Simulation summary

bare amorphous Al2O3, one impact of a neutral 25 eV Ar atom, normal incidence, impact line 0.79 Å from an O atom 0.6 Å below the top and 0.88 Å from an Al atom 1.2 Å below the top, slab at 0 K, at peak force on the projectile; r2SCAN+rVV10 on r2SCAN geometries (remark: not checked against measurements; one trajectory, not a mean; a learned potential made the glass); P.E. w.r.t. the resting slab and a non-interacting projectile 13.35 eV
WS2 in the monolayer limit, one impact of a neutral 35 eV Ar atom, at normal incidence, aiming point 0.1 Å from the highest-lying atom (S), impact line 0.10 Å from top S and 1.73 Å from W 1.6 Å deeper than the top, slab temperature 0 K, at the maximum of the force on the projectile; RPBE on r2SCAN geometries (remark: not checked against measurements; one trajectory, not a mean); P.E. w.r.t. the resting slab and a non-interacting projectile 17.59 eV